Crystal & Functional & Remark & Result \\
\hline
1L-ZrS$_3$ supported on TaSe$_2$ & r2SCAN+rVV10 & - & rigid work of separation 0.279 J/m2; interlayer distance 3.379 Å; WF of the contact 5.593 eV; change in vacuum level upon adsorption of the 2D material -0.068 eV \\
β-Ga$_2$O$_3$(100)/ZrNi$_2$Si$_2$ interface & r2SCAN & - & interfacial energy σ -0.03 J/m2 \\
WS$_2$/PdSe$_2$ vdW heterojunction & r2SCAN+rVV10 & - & binding energy E$_b$ 15.64 meV/Å²; interlayer distance 3.328 Å; interface dipole (ID) 0.028 eV \\
crystalline Ti3Hf on amorphous ZrO2 with 4.5 O/nm² between them & r2SCAN & a learned potential made the glass; this method failed its lab check & effective gate work function φ$_m$,eff 3.559 eV \\